crystal  case  method  remark  isotropic P-31 hyperfine coupling of the atom with the largest spin density, charge state -1 [MHz]
P_Si + H near the HfO2/Si(001) interface  d = 0.4 Å into Si, interface 1: upper Si(001)/HfO2  hybrid DFT (HSE06)  one site in one model; the passivant doesn't stay bonded at the defect; this method missed its lab check  145.7